Computed values

r²SCAN gives an O atom (of a hydroxyl; neighbours In at 2.08 Å (which has 5 O), In at 2.21 Å (6 O); H at 0.983 Å; 0.98 Å from the defect) at interstitial H (charge -1; as a hydroxyl; nearest metals In at 2.5 Å, In at 2.8 Å, In at 2.8 Å, Ga at 2.8 Å and Zn at 2.9 Å) in amorphous mixed oxide of indium, gallium and zinc in the atomic proportions 10:1:1 (remark: such values missed their lab check; a learned potential made the glass; it may ionize in a larger cell; metals trap two of the electrons, and in HSE06 such forms are almost never as stable as charge +1; includes a lasting rearrangement of the glass; the sign means little, as η is near 1) a ¹⁷O quadrupolar coupling constant C_Q of -5.88 MHz and an electric field gradient asymmetry parameter of 0.98.
LAK on r2SCAN geometries predicts that an O atom (bonded to 1 In and 2 Ga; to 2 In and 2 Ga without the defect; 3.05 Å from the defect) at an O vacancy holding one H (charge +1; as H on metal; the missing O was bonded to 2 In and 2 Zn; nearest metals In at 2.2 Å, Zn at 2.3 Å, Zn at 3.2 Å, In at 3.3 Å and Ga at 3.5 Å) in low-density a-InGaZnO4 (ρ = 5.24 g/cm³) (remark: such values missed their lab check; a learned potential made the glass; includes a lasting rearrangement of the glass) has a ¹⁷O quadrupolar coupling constant C_Q of 4.09 MHz.
r²SCAN gives an O atom (bonded to 3 Ga; 3.96 Å from the defect) at interstitial H (charge -1; as H on metal; nearest metals Ga at 1.6 Å, Ga at 2.1 Å, Ga at 2.8 Å, Ga at 2.8 Å and Ga at 3.5 Å) in amorphous Ga2O3 (remark: such values missed their lab check; a learned potential made the glass; usually not the lowest form at this charge) a ¹⁷O quadrupolar coupling constant C_Q of 6.00 MHz and an electric field gradient asymmetry parameter of 0.33.
r²SCAN gives an O atom (bonded to 2 In and 1 Zn; 2.94 Å from the defect) at an O vacancy holding two H (charge 0; as two H on metals; the missing O was bonded to 1 In, 1 Ga and 2 Zn; nearest metals Zn at 1.9 Å, Ga at 1.9 Å, Zn at 2.2 Å, In at 2.8 Å and Ga at 3.4 Å) in amorphous In-Ga-Zn oxide (In:Ga:Zn = 3:1:2) (remark: such values missed their lab check; a learned potential made the glass) a ¹⁷O quadrupolar coupling constant C_Q of 4.43 MHz and an electric field gradient asymmetry parameter of 0.06.
LAK on r2SCAN geometries predicts that an O atom (bonded to 2 Ga and 1 Zn at 1.86 to 1.99 Å) in amorphous gallium zinc oxide with an atomic Ga:Zn ratio of 1:1 (no defects, quench #2) (remark: such values missed their lab check; a learned potential made the glass) has a ¹⁷O quadrupolar coupling constant C_Q of 4.62 MHz.
HSE06 on r2SCAN geometries predicts that an O atom (bonded to 2 In and 2 Ga; 2.76 Å from the defect) at an O vacancy (charge +2; the missing O was bonded to 2 In and 1 Ga; nearest metals In at 2.2 Å, In at 2.4 Å, Ga at 2.8 Å, Ga at 3.1 Å and Ga at 3.4 Å) in amorphous indium gallium oxide with an atomic In:Ga ratio of 1:1 (remark: such values missed their lab check; a learned potential made the glass; includes a lasting rearrangement of the glass) has a ¹⁷O quadrupolar coupling constant C_Q of -2.92 MHz.
LAK on r2SCAN geometries gives an O atom (bonded to 1 In and 2 Ga; 3.91 Å from the defect) at an O vacancy holding two H (charge +2; as one H on metal and a hydroxyl; the missing O was bonded to 4 Ga; nearest metals Ga at 1.8 Å, Ga at 2.0 Å, Ga at 2.2 Å, Ga at 2.2 Å and Ga at 3.3 Å) in amorphous In-Ga oxide (In:Ga = 1:2) (remark: such values missed their lab check; a learned potential made the glass) a ¹⁷O quadrupolar coupling constant C_Q of 4.65 MHz.
HSE06 on r2SCAN geometries gives an O atom (bonded to 4 In; 2.45 Å from the defect) at interstitial H (charge -1; as H on metal; nearest metals In at 1.9 Å, In at 2.0 Å, In at 2.8 Å, In at 2.8 Å and In at 3.3 Å) in In2O3 in the amorphous phase (remark: such values missed their lab check; a learned potential made the glass; usually not the lowest form at this charge) a ¹⁷O quadrupolar coupling constant C_Q of -2.99 MHz.
LAK on r2SCAN geometries predicts that an O atom (neighbours Ga at 1.85 Å (which has 4 O), Ga at 1.90 Å (4 O), Zn at 2.19 Å (5 O), Ga at 2.26 Å (5 O); 3.11 Å from the defect) at an O vacancy holding one H (charge -1; as H on metal; the missing O was bonded to 1 Ga and 3 Zn; nearest metals Ga at 1.6 Å, Zn at 1.6 Å, Ga at 2.0 Å, Ga at 3.2 Å and Ga at 3.3 Å) in amorphous In-Ga-Zn oxide (In:Ga:Zn = 1:3:2) (remark: such values missed their lab check; a learned potential made the glass; it may ionize in a larger cell; metals trap two of the electrons, and in HSE06 such forms are almost never as stable as charge +1) has a ¹⁷O quadrupolar coupling constant C_Q of 4.23 MHz and an electric field gradient asymmetry parameter of 0.76.
r²SCAN predicts that an O atom (bonded to 4 Zn; 3.21 Å from the defect) at interstitial H (charge +1; as a hydroxyl; nearest metals Zn at 2.2 Å, Zn at 2.4 Å, Zn at 2.4 Å, Ga at 2.6 Å and Zn at 2.8 Å) in amorphous mixed oxide of indium, gallium and zinc in the atomic proportions 1:3:6 (remark: such values missed their lab check; a learned potential made the glass; includes a lasting rearrangement of the glass; the sign means little, as η is near 1) has a ¹⁷O quadrupolar coupling constant C_Q of 2.20 MHz and an electric field gradient asymmetry parameter of 0.94.
r²SCAN predicts that an O atom (bonded to 1 In and 2 Ga; 3.26 Å from the defect) at an O vacancy holding two H (charge +2; as one H on metal and a hydroxyl; the missing O was bonded to 2 In, 1 Ga and 1 Zn; nearest metals Zn at 1.9 Å, In at 2.2 Å, Ga at 2.4 Å, In at 2.6 Å and Zn at 3.2 Å) in amorphous mixed oxide of indium, gallium and zinc in the atomic proportions 2:1:2 (remark: such values missed their lab check; a learned potential made the glass) has a ¹⁷O quadrupolar coupling constant C_Q of -2.88 MHz and an electric field gradient asymmetry parameter of 0.79.
r²SCAN gives an O atom (bonded to 2 In and 2 Zn at 2.05 to 2.26 Å) in amorphous indium zinc oxide with an atomic In:Zn ratio of 2:1 (no defects, quench #2) (remark: such values missed their lab check; a learned potential made the glass) a ¹⁷O quadrupolar coupling constant C_Q of -2.84 MHz and an electric field gradient asymmetry parameter of 0.89.
LAK on r2SCAN geometries predicts that an O atom (bonded to 2 In, 1 Ga and 1 Zn at 2.00 to 2.23 Å) in amorphous mixed oxide of indium, gallium and zinc in the atomic proportions 4:2:3 (no defects, quench #2) (remark: such values missed their lab check; a learned potential made the glass; the sign means little, as η is near 1) has a ¹⁷O quadrupolar coupling constant C_Q of -2.06 MHz.
r²SCAN predicts that an O atom (bonded to 3 In and 1 Zn at 2.01 to 2.27 Å) in amorphous mixed oxide of indium, gallium and zinc in the atomic proportions 4:1:1 (no defects, quench #3) (remark: such values missed their lab check; a learned potential made the glass) has a ¹⁷O quadrupolar coupling constant C_Q of 2.78 MHz and an electric field gradient asymmetry parameter of 0.31.
r²SCAN gives an O atom (bonded to 2 In and 1 Zn; 3.79 Å from the defect) at an O vacancy holding one H (charge -1; as H on metal; the missing O was bonded to 1 In and 2 Zn; nearest metals Zn at 1.9 Å, Zn at 2.3 Å, Zn at 2.9 Å, In at 2.9 Å and Zn at 3.3 Å) in amorphous In-Ga-Zn oxide (In:Ga:Zn = 1:1:2) (remark: such values missed their lab check; a learned potential made the glass; it may ionize in a larger cell; metals trap two of the electrons, and in HSE06 such forms are almost never as stable as charge +1; includes a lasting rearrangement of the glass) a ¹⁷O quadrupolar coupling constant C_Q of -4.69 MHz and an electric field gradient asymmetry parameter of 0.89.